First-principles data

| formula | symmetry | method | result |
|---|---|---|---|
| blödite (Na2Mg(SO4)2·4H2O) | - | HSE06 | calculated minimum direct band gap 7.28 eV; calculated energy gap including spin-orbit interaction 7.28 eV |
| GdSbO4 | P2_1/c, monoclinic | HSE06 | calculated minimum direct band gap 4.31 eV; calculated energy gap including spin-orbit interaction 4.26 eV |
| C20H14F4O4 | P-1, triclinic | HSE06 | calculated minimum direct band gap 3.03 eV; calculated energy gap including spin-orbit interaction 3.01 eV |
| Na2BaHfF8 | P2/m, monoclinic | HSE06 | calculated minimum direct band gap 7.20 eV; calculated energy gap including spin-orbit interaction 7.20 eV; calculated smallest direct gap including spin–orbit coupling (SOC) 7.20 eV |